Calculated properties

Calculations on cobalt replacing copper in ordered CuIn$_{0.5}$Al$_{0.5}$S$_2$ (I$\bar{4}$, #82) (site 2a at 0 0 0) with r2SCAN with HSE06 band edges (remark: further charges may be stable) yield a ZPL position for hole capture by a center of charge 0 of 1.26 eV, a reorganization energy for hole capture by the q = 0 defect of 0.20 eV, a mean phonon energy of the q → q + 1 hole-capture transition with q = 0 of 28 meV, a lower bound on the HR factor for hole capture at charge 0 of 7.4, a classical nonradiative hole-trapping barrier (defect charge 0 before capture) of 1.36 eV and a luminescence band maximum for radiative capture of a hole by the defect with charge 0 of 1.06 eV. With DFT-r2SCAN, we obtain for the fluorite EuF$_2$ (100) surface (terminated by a half layer of Eu over 2 F) an on-site magnetic moment μ of the outermost Eu atoms of 6.70 μB. Calculations on interstitial hydrogen in LiNbO3-type O$_3$TiZn (R3c, #161) (in the growth that favours it most) with r2SCAN with HSE06 band edges yield a ΔE$_f$(q = +1) with the Fermi energy at the VBM of -1.82 eV, a ΔE$_f$(q = 0) with the Fermi energy at the VBM of 2.02 eV and a ΔE$_f$(q = -1) with the Fermi energy at the VBM of 5.98 eV. Calculations on the S$_3$ScY (121) surface (Pnma, #62) (terminated by S over 2 S) with DFT-r2SCAN yield a height of occupied surface states above the valence-band maximum (VBM) of 0.16 eV and an isotropic surface stress f (tensile positive) of 1.3 N/m.